Calculated properties

r²SCAN+rVV10 gives PbSrTi₂O₆ (lead strontium titanium oxide) (space group Fm3̄m) (at the lattice parameters of BaSrTi₂O₆) a calculated band gap of 2.24 eV. When Pb0.5Sr0.5TiO3 (alloy) is measured, the optical gap is 3.55 eV (film).
DFT (PBEsol) predicts that cubic ZrO2 (space group Fm-3m) has a relative energy E_rel (reference: Pbcn structure) of -28.37 meV per atom.
DFT (r2SCAN) gives SnHf₂O₆ (tin hafnium oxide) (space group C2) (remark: doubtful: it includes the strain energy of another functional's geometry) an E_form of -2.84 eV per atom.
PBE+U predicts that Ba2SrMn6O15 (space group C2/m) has a volume per atom of 12.2 Å³ per atom.
GW (G0W0@PBE) predicts that rock-salt lead telluride has a calculated lowest direct band-gap energy E_dir of 0.958 eV. Measurements on it find a smallest direct gap of 0.32 eV (rocksalt, 300 K).
rev-vdW-DF2 gives ordered MoS₀.₂₅Se₀.₂₅Te₁.₅ (space group Pm) a cell parameter a of 5.977 Å, a cell parameter along the b axis of 3.457 Å, a c-axis length of 13.87 Å, a mass density of 7.305 g/cm^3, a mean nearest-neighbour distance of 2.605 Å and a conventional unit cell angle β of 90.03 °.
MACE-MPA-0 (machine-learned potential) predicts that GaSc₅N₆ (gallium scandium nitride) (space group P3̄m1) has a Hill shear modulus of 136.9 GPa, a Young's modulus (Voigt–Reuss–Hill average) of 334.1 GPa, an elastic stiffness c11 of 406.1 GPa, an elastic stiffness c12 of 109.0 GPa, an elastic stiffness c13 of 84.39 GPa and an elastic stiffness c33 of 422.3 GPa.
MACE-MPA-0 (machine-learned potential) predicts that Ca₂ScBiO₆ (calcium scandium bismuth oxide) (space group P4/mmm) has a lowest zone-center optical phonon frequency (negative if imaginary) of -146.7 1/cm.
DFT (PBE) gives Hf₃NbSe₈ (hafnium niobium selenide) (space group Pm3̄m) (pressurized to 4.5 GPa) an average DOS within approximately ±0.4 eV of the Fermi level of 0.601 states/eV per atom.
MACE-MPA-0 (machine-learned potential) gives TiTaC₂ (titanium tantalum carbide) (space group Pmmn) (uniaxial strain ε = +0.8% along [100]) a volume per atom of 10.7 Å³ per atom.
PBE0@PBE predicts that Bi1 Na2 O6 Sb1 (space group R3) (-0.5% (0001) biaxial strain) has a calculated lowest direct band-gap energy E_dir of 4.082 eV.
DFT (PBE) predicts that ordered Hf₀.₆Ti₀.₄N (space group R3̄m) (-1.6% (0001) biaxial strain) has a volume per atom of 10.7 Å³ per atom.
DFT (PBEsol) predicts that MgCo₃O₄ (magnesium cobalt oxide) (space group P2/m) (uniaxial strain ε = -2.4% along [010]) has a longest Mg–neighbour distance in the first coordination sphere of 2.081 Å and a mean ε_trans of 0.680 %.
DFT (PBEsol) gives Sc3In2Al3N8 (space group C2/m) (+1.12% shear strain between [100] and [010]) a mean nearest-neighbour distance of 2.106 Å, a shortest N–X distance (X in the first shell) of 2.021 Å and a longest N–neighbour distance in the first coordination sphere of 2.366 Å.
DFT (PBE) predicts that Ni₂Al₂Si (nickel aluminum silicide) (space group P6₃/mmc) has an E_form of -0.34 eV per atom.
GFN1-xTB (tight binding) gives In2PAs (space group P-4m2) an elastic stiffness c44 of 23.71 GPa, a polycrystalline Poisson's ratio ν (Hill average) of 0.358, a H_V (empirical estimate) of 2.853 GPa, a longitudinal sound speed in the polycrystalline material of 4.089 km s⁻¹, a polycrystalline shear wave velocity of 1.922 km s⁻¹ and a Debye characteristic temperature from elastic data of 214.1 K.
r²SCAN+D3(BJ) gives CuC₅N₃H₄S (space group P2₁) (pressurized to 4 GPa) (remark: doubtful) an electron effective mass m* of 2.69 m₀.
PET-OMat-S (machine-learned potential) gives ordered Hf₀.₅Ti₀.₅O₂ (space group Pc) a volume per atom of 11.0 Å³ per atom.
SevenNet-l3i5 (machine-learned potential) gives Ba₃HfZr₂O₉ (barium hafnium zirconium oxide) (space group Cmmm) a volume per atom of 15.2 Å³ per atom.
hybrid DFT (HSE06) predicts that a sheet of InS (+0.8% biaxial strain in its plane) has an electron affinity χ of 4.11 eV.
PET-MAD-S 1.6 (machine-learned potential) gives Y3InP4 (space group Pm-3m) a Hill shear modulus of 44.11 GPa, a Young's modulus (Voigt–Reuss–Hill average) of 111.2 GPa, an elastic stiffness c11 of 181.2 GPa, an elastic stiffness c12 of 25.68 GPa, an elastic stiffness c44 of 29.61 GPa and a polycrystalline Poisson's ratio ν (Hill average) of 0.261.
vdW-DF2 predicts that a 2D form of gallium selenide (GaSe) has an electron affinity χ of 4.84 eV.
SevenNet-l3i5 (machine-learned potential) predicts that Li₃Al₂Bi₂ intermetallic (space group C2/m) (+2% (010) biaxial strain) (remark: doubtful: it relaxed to a cell whose proportions differ from the given one's by over 8%) has an E(ε) − E(0) of 3.871 meV per atom and a mean biaxial stress (tension positive) of 1.221 GPa.
PET-OMat-S (machine-learned potential) gives HfTiGe2 (space group R-3m) a volume per atom of 18.8 Å³ per atom.